formula  system  theory  remark  result
In-Ga-O in the amorphous phase (In:Ga at. ratio 1:2)  O atom (bonded to 2 In and 2 Ga at 1.85 to 2.37 Å), defect-free, quenched sample 3  r2SCAN with semicore states  such values missed their lab check; a learned potential made the glass; the sign means little, as η is near 1  ¹⁷O quadrupolar coupling constant C_Q 1.75 MHz
In-Zn-O in the amorphous phase (In:Zn at. ratio 1:3)  O atom (bonded to 1 In and 4 Zn; 2.13 Å from the defect) at interstitial H (charge +1; as a hydroxyl; nearest metals Zn at 2.4 Å, In at 2.5 Å, Zn at 2.5 Å, In at 2.6 Å and Zn at 3.0 Å)  r2SCAN  such values missed their lab check; a learned potential made the glass  ¹⁷O quadrupolar coupling constant C_Q -2.54 MHz; asymmetry η_Q of the quadrupole coupling tensor 0.17
a-In–Ga–Zn–O with cation ratio In:Ga:Zn = 2:1:1  O atom (bonded to 1 In and 2 Ga at 1.88 to 2.21 Å), defect-free, quenched sample 8  LAK on r2SCAN geometries  such values missed their lab check; a learned potential made the glass  ¹⁷O quadrupolar coupling constant C_Q 5.02 MHz
a-In–Ga–Zn–O with cation ratio In:Ga:Zn = 10:1:1  O atom (bonded to 2 In and 1 Ga; to 2 In, 1 Ga and 1 Zn without the defect; 3.08 Å from the defect) at an O vacancy with one H 2.6 Å away (charge -1; as H on metal; the missing O was bonded to 3 In; the metals nearest to the vacant site are In at 1.9 Å, In at 2.2 Å, In at 2.3 Å, In at 2.9 Å and Zn at 3.2 Å)  HSE06 on r2SCAN geometries  such values missed their lab check; a learned potential made the glass; it may ionize in a larger cell; metals trap two of the electrons, and in HSE06 such forms are almost never as stable as charge +1  ¹⁷O quadrupolar coupling constant C_Q 4.36 MHz